Calculated properties

At the r2SCAN+rVV10 level, the etch step *AlBr2 + HBr(g) → *AlBr2-Br + H (on 1 O) (HBr splitting its H-Br bond; once the site has reacted with 2 HBr) on clean (0001) face of α-phase Al₂O₃ (1.37 nm² cell) (remark: the reference surface relaxed to a lower form; the site starts with other ligands than the equation's; charges from the smooth valence density) shows a total Bader charge of the atoms that came from the gas (with the products adsorbed) of 0.00 e.
According to HSE06, Ru on Zn's site in MgZnSe2 (space group P-4m2) (an ordered alloy, with the pure elements as reservoirs) (remark: a hybrid suits this metal reservoir poorly; not checked against measurements) has a formation energy with Fermi level in mid gap of 2.80 eV, a most stable charge with Fermi level in mid gap of 0.00 e, a formation energy with Fermi level at valence band top (charge +2) of 1.44 eV, a formation energy with Fermi level at valence band top (charge +1) of 1.88 eV, a formation energy with Fermi level at valence band top (charge 0) of 2.80 eV and a formation energy with Fermi level at valence band top (charge -1) of 5.08 eV.
According to HSE06 on r2SCAN geometries, an O atom (bonded to 1 In, 1 Ga and 1 Zn; 3.94 Å from the defect) at an O vacancy holding two H (charge 0; as two H on metals; the missing O was bonded to 2 In and 2 Zn; nearest metals In at 2.2 Å, In at 2.2 Å, Zn at 2.4 Å, Zn at 3.1 Å and Zn at 3.1 Å) in amorphous InGaZnO_x (In/Ga/Zn molar ratio 2/1/3) (remark: such values missed their lab check; a learned potential made the glass) has a quadrupole coupling C_Q of ¹⁷O of 5.14 MHz.
At the LAK on r2SCAN+rVV10 geometries level, Te-substituted 2H-MoSe₂ (P63/mmc, 2.08% of Se replaced, N_Te = 6.7×10²⁰ cm⁻³) (bulk layered crystal, periodic array of neutral dopants, at the undoped r2SCAN+rVV10 lattice, no spin-orbit coupling) (remark: not checked against measurements) shows an energy of the conduction valley at 0.25 of the way from K to H relative to the band edge (undoped host) of 0.172 eV, a change on doping in the energy of the conduction valley at 0.25 of the way from K to H relative to the band edge of 0.028 eV, a depth of the valence valley at K below the valence band edge (undoped host) of 0.315 eV and a change on doping in the depth of the valence valley at K below the valence band edge of -0.010 eV.